Q: What does SCAN give for HfN4TiZr2 [C2/m] ([001] axis strained uniaxially by -1%)?
A: The average DOS within approximately ±0.2 eV of the Fermi level is 0.359 states/eV per atom.

Q: What does DFT-PBEsol give for CsInO2 [P63/mmc] (at 8 GPa) (remark: without LO-TO splitting)?
A: The highest Γ-point phonon frequency is 502 cm^-1.